First-principles data

bare W(110) surface, surface W atom (bonded to 10 W, and to N of the adsorbate; level with the adsorbate-free surface's top heavy atom) beside reacted trisilylamine (split into H8NSi3 (on W) and H (on W)), coverage 0.88 per nm² / r2SCAN+rVV10 (remark: other products may be lower) / shortest bond length W-W 2.68 Å / longest bond length W-W 3.14 Å / bond length W-N (to the adsorbate) 2.27 Å
reaction AlH(iPr-amd)* → AlH* + iPr-amd* on Al/Ni-terminated NiAl(110), iPr-amd: N,N'-diisopropylacetamidinate / harmonic transition-state theory on optB88-vdW//rev-vdW-DF2 (remark: the same calculation in rev-vdW-DF2 missed its lab check on barriers; the saddle has no imaginary mode on a rigid slab) / log10 of the forward rate constant in s⁻¹ (200 °C) -7.3 / log10 of the forward rate constant in s⁻¹ (300 °C) -4.1 / log10 of the forward rate constant in s⁻¹ (400 °C) -1.8 / log10 of the backward rate constant in s⁻¹ (300 °C, per site at unit coverages) 4.1
one Na atom on free-standing monolayer 1H-MoSe2 with O in place of one Se of the upper face / r2SCAN+rVV10 (remark: this method missed its lab check) / binding energy (at its deepest site, against the free atom, positive if bound) 1.72 eV / energy relative to the free atom (at the transition state for passing through) 3.75 eV / energy relative to bulk Na (at its deepest site) -0.59 eV / energy relative to bulk Na (at the transition state for passing through) 4.88 eV / energy relative to an adatom on the pristine sheet (at its deepest site) -0.53 eV / energy relative to an adatom on the pristine sheet (at the transition state for passing through) 4.94 eV
Ge–H bond scission by HF(aq) in the Ge(SiH3)2(OH)–H cluster model of SiGe, 3 further explicit waters, etchant at 1 mol/L, an alternative to the lowest path found, direct path with no adduct / ωB97M-V/C-PCM//B3LYP-D4 (remark: this method missed its lab check; ωB97M-V's barriers for Ge and SiGe are far above those from measured etch rates) / Gibbs energy barrier at 25 °C (largest rise from the reactants or any minimum reached first) 130.5 kJ/mol
low-density amorphous InGaZnO4 (4.75 g/cm³), O atom (bonded to 1 In, 1 Ga and 2 Zn; 3.47 Å from the defect) at interstitial H (charge +1; as a hydroxyl; nearest metals Zn at 2.4 Å, Ga at 2.5 Å, Ga at 2.6 Å, In at 2.8 Å and In at 3.0 Å) / DFT (r2SCAN) (remark: such values missed their lab check; a learned potential made the glass; includes a lasting rearrangement of the glass) / quadrupole coupling C_Q of ¹⁷O -2.39 MHz / field-gradient asymmetry η 0.18
the gas-phase dissociative ionization e⁻ + SnCl3(OCH2CF3) → SnCl3 + OCH2CF3⁺ (rearranged) + 2 e⁻ / B2GP-PLYP-D3(BJ)//ωB97X-D3(BJ) (remark: not checked against measurements) / thermochemical threshold energy at 0 K 10.99 eV
diamond cubic elemental silicon (No. 227), C interstitial (C(i)), neutral / PBEsol (partly with r2SCAN force constants) + T-matrix and Boltzmann transport (remark: the same calculation in r2SCAN missed its lab check; rough, as its electronic state depends on the k-points; rough, as it relaxed to another structure than r2SCAN's; that move may be an artifact of one k-point; rough, as its distortion may be an artifact of one k-point) / lattice thermal conductivity at 300 K (1e17 defects/cm³) 130 W/(m K) / lattice thermal conductivity at 300 K (1e18 defects/cm³) 124 W/(m K) / lattice thermal conductivity at 300 K (1e19 defects/cm³) 96.0 W/(m K) / lattice thermal conductivity at 300 K (1e20 defects/cm³) 48.2 W/(m K)
bixbyite diindium trioxide (No. 206), H interstitial paired with a N substitutional on O (H(i)–N(O)), charge 0, C1 symmetry, local vibrational mode: the 4th highest of 4, mainly a stretch of In-N / DFT (r2SCAN) (remark: its lab check passed, but had no case like this; may lie within the host's longitudinal optical band) / harmonic wavenumber 635 cm-1
wurtzite-structure BeO with 8.33% of its cation sites occupied by Zn, stress-free, one quasi-random Be44Zn4O48 cell / hybrid DFT (HSE06) (remark: not checked against measurements) / longitudinal sound speed along c at open circuit 11.45 km/s
near-interface interstitial H atom in the pseudomorphic Al0.25Ga0.75N-on-GaN(0001) stack, 5.0 Å into the Al0.25Ga0.75N from interface 1, the Ga face, (0001), of GaN against Al0.25Ga0.75N, bonded to 1 Ga + 1 N at charge +1, bonded to 1 Al + 2 Ga at charge -1 / DFT (r2SCAN) (remark: one site in one model; a metastable level in HSE06; the same calculation in HSE06 missed its lab check) / transition level above valence band of GaN (0/-1) 1.45 eV
SiBr2I(ads) → SiBrI(ads) + Br(ads) on Si-terminated tetragonal MoSi2(112) / harmonic transition-state theory on rev-vdW-DF2 (remark: this method missed its lab check on barriers; the saddle has no imaginary mode on a rigid slab) / log10 of the forward rate constant in s⁻¹ (200 °C) 12.1 / log10 of the forward rate constant in s⁻¹ (300 °C) 12.2 / log10 of the forward rate constant in s⁻¹ (400 °C) 12.2 / log10 of the backward rate constant in s⁻¹ (300 °C, per site at unit coverages) 8.0
reaction Ru(Me-amd)* + O* → Ru* + CH3NC(CH3)(O)NCH3* on Ru(10-15), Me-amd: N,N'-dimethylacetamidinate / harmonic transition-state theory on r2SCAN+rVV10//rev-vdW-DF2 (remark: the same calculation in rev-vdW-DF2 missed its lab check on barriers; the saddle has no imaginary mode on a rigid slab; the saddle is only one stage's, and another may be higher; the barrier may be too low, as DFT didn't follow the whole path; DFT didn't follow the whole path) / log10 of the forward rate constant in s⁻¹ (200 °C, per site at unit coverages) -16.4 / log10 of the forward rate constant in s⁻¹ (300 °C, per site at unit coverages) -11.5 / log10 of the forward rate constant in s⁻¹ (400 °C, per site at unit coverages) -8.0 / log10 of the backward rate constant in s⁻¹ (300 °C, per site at unit coverages) 0.7
amorphous Al2O3 on amorphous In3GaZn2O8, O vacancy with added 2 F (charge 0; 6.6 Å into the amorphous In3GaZn2O8 from the interface; nearest its centre are In at 1.2 Å, F at 1.4 Å and O at 2.1 Å) in a stack / PBEsol on HSE06 geometries (remark: atoms' shifts narrowly missed their lab check; one small model of the interface; includes a wider rearrangement of the stack) / initial-state O 1s binding-energy shift caused by the defect (one atom 5.1 Å from the defect's centre) -0.14 eV
PCl2 + F channel of gas-phase PFCl2 dissociation / PBE0-D3(BJ)//ωB97X-D3(BJ) (remark: not checked against measurements) / bond dissociation energy at 0 K 4.82 eV
α-cristobalite SiO2(101) with 4.9 single silanols per nm², surface O atom (bonded to Si, and to Si of the adsorbate; 0.1 Å above the adsorbate-free surface's top heavy atom) beside the adsorbed product of the step O-SiH2(NEt2)* + H → O-SiH2* + HNEt2 (earlier: SiH2(NEt2)2 binds at O-H and loses NEt2 as HNEt2), coverage 0.61 per nm² / HSE06 ΔSCF on r2SCAN+rVV10 geometries (remark: its lab check passed, but had no case like this; the product may have lower forms) / core-level O 1s binding energy (from the vacuum level of the adsorbate-free surface, calibrated to one measured line) 538.01 eV / core-level O 1s binding-energy shift (relative to the substrate's own line) 0.06 eV
MoS2 monolayer on a polar CuGaP2Se6 monolayer, 2×2 on 1×1 cells, the polar layer strained to fit, the polar layer's dipole towards MoS2, which lies on its side with the Cu / HSE06 on r2SCAN+rVV10 geometries (remark: not checked against measurements) / valence band offset (MoS2's edge minus the polar layer's) -0.239 eV / valence band edge of MoS2 relative to the vacuum below the polar layer -6.669 eV / conduction band offset (MoS2's edge minus the polar layer's) -0.024 eV / conduction band edge of MoS2 relative to the vacuum below the polar layer -4.505 eV